Q: What does ωB97M-V/SMD//B3LYP-D4 with 12 explicit outer waters give for the formation of [Ru(HPO4)(H2O)5]⁺ and H2O from [Ru(H2O)6]³⁺ and HPO4²⁻ in aqueous solution (ligand, in any protonation state: phosphate) (remark: this method missed its lab check; the method's mean absolute error on like measurements is 1.8 log units)?
A: The log K for binding at 25 °C is 9.1 and the ΔrG⦵(25 °C) is -51.9 kJ/mol.

Task: estimate the r²SCAN result for a Ga atom (bonded to 5 O; 2.73 Å from the defect) at an O vacancy (charge +2; the missing O was bonded to 3 In and 1 Ga; nearest metals In at 2.4 Å, In at 2.6 Å, Ga at 2.7 Å, In at 3.0 Å and Zn at 3.6 Å) in amorphous InGaZnO4 with a low mass density of 4.75 g cm⁻³ (remark: such values missed their lab check; a learned potential made the glass; the structure isn't a minimum in HSE06; includes a lasting rearrangement of the glass).
Answer: C_Q(⁷¹Ga) -21.0 MHz and η (EFG) 0.61

Q: What does r²SCAN on r²SCAN+rVV10 geometries give for N impurity replacing O at the 180° DW on (010) in the polar o-phase (Pca2_1) of HfO2 (with the tetragonal pattern kept and the polar layers in register, at -1% biaxial strain across the polar axis, charge -1, defect at (0.25, 0.25, 0.25) of the non-polar parent's cell, 4-fold O site, one defect per 53 Å² of wall, wall moving with oxygen staying in its cation tetrahedron) (remark: not checked against measurements; uncorrected for its images' field, which can attract the wall)?
A: The easier-direction activation barrier for a domain-wall step across the defect is 0.217 eV, the Eb (wall step through the defect, harder direction) is 0.438 eV, the overall energy barrier for the domain wall to pass the defect, easier direction is 0.448 eV and the largest overall uphill energy for the domain wall to get past the defect, harder of the two directions is 0.452 eV.

Q: What does optB88-vdW//r²SCAN+rVV10 give for an inhibitor layer of HCOOH (bound by HCOOH + OH* → CHO2* + H2O) on amorphous SiO2 surface with an OH density of 4.1 nm⁻² (in-plane cell area 1.45 nm²) (remark: r2SCAN+rVV10 missed its lab check on layers' densities and losses; one patch of a glass that a learned potential made; the slab has a lower form)?
A: The ΔE_rxn per added molecule, 0 → 0.7 nm⁻² is -0.08 eV, the ΔE_rxn per added molecule, 0.7 → 1.4 nm⁻² is 0.13 eV, the ΔE_rxn per added molecule, 1.4 → 2.1 nm⁻² is 0.26 eV, the ΔE_rxn per added molecule, 2.1 → 2.8 nm⁻² is 0.26 eV and the ΔE_rxn per added molecule, 2.8 → 3.4 nm⁻² is 0.34 eV.